First-principles data

r2SCAN gives an O atom (bonded to 2 Ga and 2 Zn; 3.61 Å from the defect) at an O vacancy (charge 0; the missing O was bonded to 1 In and 2 Zn; nearest metals Zn at 1.7 Å, Zn at 1.7 Å, In at 2.5 Å, Ga at 3.6 Å and Zn at 3.6 Å) in amorphous InGaZnO4 (cooled at 270 K/ps) (remark: not checked against measurements; a learned potential made the glass; with the core hole its sign may differ) an initial-state O 1s binding-energy shift (relative to its element's mean in the defect-free film) of -0.07 eV and an initial-state O 1s binding-energy shift (relative to the same atom without the defect) of -0.09 eV.